Calculated properties

At the DFT-HSE06 level, a sheet of InS (two layers, turned 180°, S over S) shows a CBM depth below vacuum of 4.3 eV.
At the DFT-PBE level, Pd₄BiAs₂PBr₄ (space group P1) (2 + 2 superlattice) shows an atomic volume of 24 A^3/atom.
At the r2SCAN+D3(BJ)+SOC level, a 2D sheet of WSSe (two layers, parallel, S over W) (remark: doubtful) shows a CBM depth below vacuum of 3.4 eV.
According to DFT (LDA), Zr₃CN (space group R3m) has an a of 3.265 Å, a cell length c of 23.43 Å, a volumetric mass density of 6.901 g/cc, a nearest-neighbor distance averaged over all atoms of 2.246 Å and a mean Zr–neighbor distance (3 nearest neighbors) of 2.257 Å.
According to optB86b-vdW, MnCoAs (space group F4̄3m) has a magnetic moment per atom of 1.0 μB/atom.
According to MS2, a 2D sheet of Bi₂SeTe₂ (two layers, parallel, Te over Se) has a calculated direct band gap of 0.771 eV.
At the DFT-r2SCAN level, SrS2 (space group I4/mmm) shows an atomic volume of 27 A^3/atom.
According to DFT-PBE, NiWNb2Mo4 (space group P4/mmm) (1 + 1 superlattice) has a near-Fermi-level density of states (DOS, window half-width ≈ 0.4 eV) of 0.998 states/eV per atom, a Hill-averaged shear modulus G_H of 85.06 GPa and a Young's modulus (Voigt–Reuss–Hill average) of 226.7 GPa.